First-principles data

Within DFT-PBEsol, the band of the O-H stretch of hydrogen-bonded OH bonded to Hf and Si (one mode per cell) at the reacting site before the step O-HfCl3* + iPrOH → O-HfCl2(OiPr)* + HCl (earlier: HfCl4 binds at O-H and loses Cl as HCl) on hydroxylated α-cristobalite SiO2(101) (single silanols, 4.9 OH/nm²) (1.6 nm² cell) (remark: not checked against measurements) is found to have an integrated IR absorption intensity per cell, polarised along the surface normal of 4.1 km/mol.
Within DFT-r2SCAN, an O atom (bonded to 1 In and 3 Zn; 3.94 Å from the defect) at an O vacancy with one H 2.1 Å away (charge -1; as H on metal; the missing O was bonded to 1 Ga and 2 Zn; the metals nearest to the vacant site are Ga at 1.5 Å, Zn at 1.6 Å, Zn at 1.9 Å, Ga at 3.3 Å and Zn at 3.4 Å) in amorphous In-Ga-Zn oxide (In:Ga:Zn = 1:1:4) (remark: not checked against measurements; a learned potential made the glass; it may ionize in a larger cell; metals trap two of the electrons, and in HSE06 such forms are almost never as stable as charge +1; without the cell's charged background, about 0.2 eV higher per unit of positive charge; with the core hole its sign may differ) is found to have an initial-state O 1s core-level binding energy shift relative to the O average in the defect-free film of 0.01 eV and a ΔE_B(O 1s, initial state) with respect to the same site in the defect-free cell of -0.16 eV.
Within transition-state theory on r2SCAN+rVV10, one Pt adatom on strained Ir(111) (ε_xx = ε_yy = +1.5%) (remark: not checked against measurements) is found to have a k_hop per path along the easiest direction (T = 25 °C) of 4.2e+07 s⁻¹, a k_hop per path along the easiest direction (T = 100 °C) of 3.5e+08 s⁻¹, a k_hop per path along the easiest direction (T = 250 °C) of 4e+09 s⁻¹ and a k_hop per path along the easiest direction (T = 400 °C) of 1.5e+10 s⁻¹.
An O atom (bonded to 2 In and 2 Zn at 1.99 to 2.14 Å) in amorphous In-Zn oxide (In:Zn = 1:2) (defect-free, quenched sample 6) was studied in HSE06 on r2SCAN geometries (remark: such values missed their lab check; a learned potential made the glass), where its ¹⁷O quadrupolar coupling constant C_Q equals -2.68 MHz.